Mo2As2P (space group Imm2), Imm2 order with 10% unlike pairs | DFT (LDA) (remark: doubtful: it includes the strain energy of another functional's geometry) | energy relative to the Imm2 order with 30% unlike pairs 7.301 meV/atom